Computed values

## H_i in amorphous InGaZnO4 with a low mass density of 5.24 g/cm³, 168-atom sample no. 1, Fermi level at the conduction band minimum, against ½H2
r2SCAN meta-GGA results
remark: a learned potential made the glass; the activation energy is too high, to judge by measurements
E_form,min + E_mig (long-range), charge +1: 0.21 eV